Calculated properties

1. Br4CaTl2 in No. 12: DFT (r2SCAN) conduction-band effective mass 0.54 m₀
2. B4Fe3(010) in No. 71, 4.4 Å thick film: PET-OMat-S (machine-learned potential) surface energy σ 2.8 J/m^2